1. Pd6Mg2Pr3 in Im-3m: DFT (r2SCAN) (remark: 4f moments left out) largest atom-resolved magnetic moment 0.04 μ_B, μ0M 0.03 T, abs(P(EF)) 6 %
2. Na5BrCl4 in I4/mmm: DFT (r2SCAN) hole self-trapping energy 0.83 eV, hole polaron level above the VBM 2.68 eV
3. GaIrBa2 in Pmmn: DFT (r2SCAN) magnetization M 0.00 Bohr magnetons per atom
4. Al3LaGe in P4/mmm: DFT (PBE) volume per atom 21.1 Å^3/atom
5. ZrS2Cl2 in P21/c: HSE06+D3 magnetization M 0.00 Bohr magnetons per atom
6. H2O molecule on a single Si dimer of the silicon (100) surface strained by +1%: PySCF (PBE-D3) binding energy of the undissociated molecule 0.659 eV, Ea (H transfer) 0.0833 eV, BE of the dissociated adsorbate 2.64 eV, exothermicity of the dissociation step 1.98 eV
7. CuYTe2 in P3m1: r2SCAN+rVV10 volume per atom 27.8 Å^3/atom
8. ThNdP3Se in P21/m: DFT (r2SCAN) energy relative to the most stable decomposition products 7 meV atom⁻¹
9. Si(O)(O)–O–Si dimer capped with HO on the left and Br on the right (+0.5% strain): r2SCAN ΔSCF with a full core hole O 1s core-level shift 0.60 eV, Si 2p core-level shift of the right atom 1.66 eV
10. Sr3Cu2As2F2 in R-3m: a learned potential, on slabs that it relaxed and DFT didn't weighted surface energy ⟨γ⟩ from the Wulff construction (slabs optimised with an ML potential, not with DFT) 0.72 J/m2, fractional contribution of the dominant facet family to the Wulff surface area, using MLFF-relaxed rather than DFT-relaxed slabs 43 %, equilibrium crystal shape (ECS) flatness (slabs relaxed by ML potential, not DFT) 1.47, Wulff shape elongation (MLIP-relaxed slabs, no DFT relaxation) 1, Wulff particle sphericity Ψ (surface slabs relaxed by a machine-learning force field, not DFT) 0.89
11. SnS, doped with 10^20.3 cm⁻³ Na, grown at 700 °C with anion share 1: HSE (33% exact exchange) defect energies in mass action log₁₀ of the free-hole density nh in cm⁻³ 20.30, μ − μ_sat 0.0373 eV
12. Ca3NPo in Pm-3m: r2SCAN+rVV10 mass density 4.85 g cm⁻³, energy relative to the most stable decomposition products 84 meV atom⁻¹, atomisation energy per atom 3.92 eV/atom, electronic density of states at the Fermi level N(EF) 0.35 per eV per atom
13. H|Ge4Si1|H at −1% strain with 15×10¹² electrons per cm²: VASP (PBE, rigid bands) energy-gap Stark shift 26 meV, gate bias voltage 2.25 V, gate-stack CET 1.75 nm
14. ThCaGe3(001) in Pmmn: DFT (r2SCAN) surface energy σ 0.50 J/m2
15. FeSi2 (iron disilicide) in Fm-3m, (110) surface: DFT (PBE) surface energy σ 1.16 J/m2
16. CuTmGe in P63mc: DFT (r2SCAN) mass density 9.43 g cm⁻³, energy relative to the most stable decomposition products -62 meV atom⁻¹, electronic density of states at the Fermi level N(EF) 0.11 per eV per atom
17. Ga-doped Ge (10^20.07 cm⁻³) grown at 800 °C: HSE (25% exact exchange in Si, 33% in Ge) defect energies with mass action (remark: an upper limit) common logarithm of the compensating charge per cubic centimetre 12
18. NiBaS2(110) in P4/nmm, spin-unpolarized: DFT (PBE) electron work function 4.20 eV
19. Yb3GeO(011) in Pnma: r2SCAN+rVV10 surface energy σ 1.31 J/m2
20. Tl2Cu9Se6 in P422, compare: mixture: BEEF-vdW against the same mixture BEEF-vdW energy relative to the mixture of competing phases 34 meV atom⁻¹
21. defect cluster of two Sn impurities and one adjacent vacancy (CN = 4 vacant site) in polar-phase HfO2 with Δμ(O) = −3.9 eV: VASP (PBEsol, Makov-Payne) trap depth Et for the first electron 2.35 eV, optical ionization energy of the first trapped electron 3.54 eV, U_eff -0.368 eV
22. ZrV2Ru5Ge2 in R-3m, (0001) surface: RPBE (remark: on the Zr side of (0001), nearest to Ru and Zr) final-state energy EFS for N2 dissociation (adjacent fragments, RPBE) -2.23 eV
23. Ni3CoB4 in Amm2: DFT (r2SCAN) magnetization M 0.00 Bohr magnetons per atom
24. antifluorite lithium telluride in Fm-3m, H_i: the study of a defect (r2SCAN, against HSE06's band edges) ΔE_form(H_i, q = +1) at the VBM 0.90 eV
25. LiInC2N4 in Pbcn: DFT (r2SCAN) ΔHf -0.29 eV/atom
26. CdLiPO4 in I-4: r2SCAN+rVV10 magnetization M 0.00 Bohr magnetons per atom
27. layer of Al3InAs2Sb2 on +0%-strained GaIn3As4, starting with the cation plane: DFT (PBEsol) unsigned barrier strain 0.547 %
28. zinc-blende ZnS in F-43m: hybrid DFT (HSE06) calculated band gap Eg 3.43 eV; vs experiment: band gap = 3.6 eV (sphalerite)
29. NiAcGe2(001) in Cmcm, spin-unpolarized: DFT (r2SCAN) surface energy σ 1.06 J/m2
30. CuAlS2, doped with 10^18 cm⁻³ Li, grown at 450 °C with anion share 1 and copper share 0.75: VASP (PBEsol with hybrid band edges) log₁₀ of the free-hole density nh in cm⁻³ 15.14, common logarithm of the compensating charge per cubic centimetre 16.28, μ − μ_sat -0.763 eV
31. Au on Pd(100) at +2% strain, at 375 K and 2 ML/s: VASP (PBE) on-terrace diffusion activation energy Ea 0.644 eV, step-down diffusion barrier 0.518 eV, decimal logarithm of the island density per square centimetre 12.93, bare area fraction of the seed at θ = 1 ML 5.51 %, atoms entering the seed layer via the exchange mechanism 0.4 %
32. eta-Hf3N2(01-18) in R-3m: DFT (r2SCAN) surface energy σ 2.22 J/m2